Computed values

compound & space group & case & method & remark & electron affinity [eV] \\
\hline
UO$_2$F$_2$ & - & selenium on the fluorine site (Se$_{\mathrm{F}}$) in a sheet, 1-in-14 replacement & PBEsol+U & doubtful: the result may have an error that comes from the set-up or the analysis & 7.2 \\
Pt$_2$SSe$_2$Te & P2$_1$ & isolated sheet, thickness 1 layer & DFT-HSE06 & doubtful & 3.7 \\
SrTa2O6 & - & (010) film, about 8 Å thick (on the ordered crystal's own axes), with Sb for the outermost Ta & DFT-r2SCAN & - & 3.7 \\
Ca$_2$NCl & P6$_3$/mmc & (11-20) facet, 9.0 Å thick & DFT (LDA) & doubtful: the result may owe much to the strain of another method's geometry & 2.4 \\
CsTl4I5 & Immm & (100) surface, 9.9 Å film & GAM & - & 2.3 \\
Pb4Se3Te & Imm2 & (100) surface, 6.2 Å film & DFT-PBEsol & - & 3.4 \\
LaCO & C2/m & (010) surface, 7.9 Å film & DFT-r2SCAN & - & 1.5 \\
RaI$_4$ & P-1 & (100) facet, 17.4 Å thick & DFT-HSE06 & - & 3.8 \\